Calculated properties

When orthorhombic SrPtCu (Imma) is calculated with r2SCAN meta-GGA (remark: metallic, and in good metals electrons carry most of the heat), the bulk over shear modulus is 2.51, the longitudinal sound speed is 3.81 km/s, the transverse sound speed is 1.94 km/s, the mean sound speed is 2.17 km/s, the Debye temperature is 242 K and the minimum lattice thermal conductivity is 0.60 W/(m K).
We ran r2SCAN meta-GGA on CaIn3 (P63/mmc) and found that its colour CIELAB (L*) is 91, its colour CIELAB (a*) is 0.00, its colour CIELAB (b*) is 5 and its colour CIELAB (C*) is 5.